Computed values

With HSE, we obtain for GaAl3As4 (Amm2) a computed widest gap near the Fermi level of 2.000 eV and a computed gap between filled and empty levels of 2.000 eV. When Ga0.25Al0.75As (alloy, F-43m) is measured, the band gap is 2.0 eV (300 K, indirect, Schottky barrier photoresponse).
Calculations on the (010) surface of Ni2GeSi (P21/m) (6.7 Å film) with DFT-LDA yield a surface energy of 2.04 J/m².
Calculations on HfSi$_2$N$_4$ (I$\bar{4}$2d) with GGA-PBEsol yield a mean electronic relative permittivity of 6.504, a long-wavelength refractive index (mean over directions) of 2.550 and a birefringence (extraordinary less ordinary index) of -0.117.
With r²SCAN, we obtain for the (010) surface of HfTiS4 (Pc) (6.2 Å film) an electron affinity of 5.38 eV.